crystal & system & method & remark & ¹⁷O quadrupolar coupling constant C_Q [MHz] & electric-field-gradient (EFG) asymmetry η \\
\hline
amorphous InGaZnO4 of low density (4.75 g/cm³) & O atom (bonded to 3 In; 3.88 Å from the defect) at an O vacancy holding two H (charge 0; as two H on metals; the missing O was bonded to 2 In and 1 Ga; nearest metals Ga at 1.9 Å, In at 2.3 Å, In at 2.3 Å, In at 3.5 Å and Zn at 4.0 Å) & r²SCAN & such values missed their lab check; a learned potential made the glass & 4.16 & 0.43 \\